DFT results

Q: What does r2SCAN+rVV10 give for the etch step (*Ge)(*GeH)2Ge• + SF4(g) → (*Ge)(*GeH)2GeF + SF3(g) (the dangling bond taking F from SF4) on Ge(110):H (1 H per top Ge) (1.36 nm² cell)?
A: The Ge-F distance at the transition state (a bond that the reaction forms) is 2.35 Å, the scissile F–S bond length in the transition structure is 1.88 Å and the lower bound for the imaginary wavenumber at the transition state is 261 cm⁻¹.